Calculated properties

Calculations on the gas-phase abstraction pathway from TaF5 + SiH3 to TaF4 + SiH3F with CCSD(T)//ωB97X-D3(BJ) (remark: the same calculation in ωB97M-V missed its lab check on activation energies; strong spin-orbit coupling is left out; its basis overbinds saddles with such heavy atoms, so the barrier is probably too low) yield an activation enthalpy at 298 K (from separated reactants, doublet path) of 14.6 kJ/mol. Calculations on a 0°-aligned H-MoTe2 homobilayer with the top layer's anions over the bottom layer's cations (AbA BcB) (at -1% biaxial strain, sites lettered from the bottom, anions in capitals) with rev-vdW-DF2 (remark: not checked against measurements) yield an electrostatic potential step (vacuum above minus below) of -52.6 mV, an interlayer shear mode of rigid layers of 15.8 cm-1, an interlayer breathing mode of rigid layers of 24.4 cm-1, a splitting of the top two valence bands at K of 62 meV and a mean electrostatic potential at the upper layer's atoms minus the lower's of -49.1 mV. With transition-state theory on optB88-vdW//r2SCAN+rVV10 (no better than guessing on published processes), we obtain for the initial uptake of tetrakis(dimethylamido)hafnium after the inhibitor butanethiol (100 Pa; a full layer wherever it stays) on adsorbate-free TiN(100) paired with non-crystalline HfO2 bearing 6.7 OH per square nanometre (precursor at 10 Pa) (remark: r2SCAN+rVV10 missed its lab check on sticking probabilities; first steps on ideal surfaces, not a film's selectivity; one patch of a glass that a learned potential made; the limits are for a further step that takes 1 s or no time; this approach missed its lab check on selectivity; uptake on HfO2 may be too low; uptake on TiN(100) is rough) a lower limit of log10 of the uptake rate on TiN(100) over that on HfO2 (150 °C) of -69.1, a lower limit of log10 of the uptake rate on TiN(100) over that on HfO2 (250 °C) of -58.0, a lower limit of log10 of the uptake rate on TiN(100) over that on HfO2 (350 °C) of -50.5, a upper limit of log10 of the uptake rate on TiN(100) over that on HfO2 (150 °C) of -65.7, a upper limit of log10 of the uptake rate on TiN(100) over that on HfO2 (250 °C) of -53.2 and a upper limit of log10 of the uptake rate on TiN(100) over that on HfO2 (350 °C) of -44.7. Calculations on wurtzite AlN with Zn on 6.25% of the cation sites and Mo on 2.08% of the cation sites (stress-free, one quasi-random Al44Zn3MoN48 cell) with DFT-r2SCAN (remark: the same calculation in r2SCAN+rVV10 missed its lab check) yield an electromechanical coupling kt² of 6.4 %. With PBE0-D3(BJ)//ωB97X-D3(BJ), we obtain for the gas-phase dissociation BF3(SMe2) → BF3 + Me2S (remark: not checked against measurements) a bond dissociation energy at 0 K of 0.47 eV. Calculations on TaCp(CO) adsorbed on Al-terminated Al3Ta(110) with rev-vdW-DF2 (remark: this method missed its lab check) yield a formation energy (against Ta(s), CH4(g), H2O(g) and H2(g)) of 5.65 eV. Calculations on CH3CH(CH3)OH* on Si-terminated TiSi2(021) (C49 phase, cell with a < c < b) with optB88-vdW//rev-vdW-DF2 (remark: the same calculation in rev-vdW-DF2 missed its lab check) yield an adsorption energy (negative if bound) of -0.70 eV and a formation energy (against CH4(g), H2O(g) and H2(g)) of 1.42 eV. Calculations on the first transition state in the aqueous cleavage of the Hf-N bond of Hf(NH2)3-NHHf(NH2)3 (a cluster model of a nitrogen-rich nitride of Hf) by HCl (3 further explicit waters, etchant at 1 mol/L, its parts already together, a path on which the metal first binds the new group; at this point: Hf-Cl forms) with B3LYP-D4/C-PCM (remark: the vibrations don't confirm a saddle) yield a Hf-N distance (bond to the leaving group) of 2.271 Å, a magnitude of the imaginary frequency of 29 cm-1, a Hf-Cl distance (forming bond) of 3.929 Å and an angle between the forming bond and the bond to the leaving group of 97 degrees. Calculations on adsorbed AlHCl2 on W(110) with detailed balance with unit sticking on r2SCAN+rVV10//rev-vdW-DF2 (remark: the same calculation in rev-vdW-DF2 missed its lab check on binding energies) yield a log10 of the desorption rate constant in s⁻¹ (200 °C) of -18.3, a log10 of the desorption rate constant in s⁻¹ (300 °C) of -12.2 and a log10 of the desorption rate constant in s⁻¹ (400 °C) of -8.0. With scalar-relativistic LDA, we obtain for an isolated neutral S–Se atom pair (lowest electronic state found, relative to the separate atoms) (remark: not checked against measurements) an interaction energy (1.8 Å apart) of -4.296 eV and an interaction energy (2 Å apart) of -5.309 eV. Calculations on the gas-phase dissociative electron attachment e⁻ + LaEtCl2 → LaCl2 + C2H5⁻ with PBE0-D3(BJ)//ωB97X-D3(BJ) (remark: not checked against measurements) yield a thermochemical threshold energy at 0 K of 3.03 eV. With DFT-r2SCAN, we obtain for transgranular (lattice) diffusion of In in fcc Cu (remark: this method missed its lab check) an energy of the substitutional In above the most stable state of In there of 0.00 eV and an energy of the pair of substitutional In and a vacancy on Cu sites above the most stable state of In there of 0.86 eV.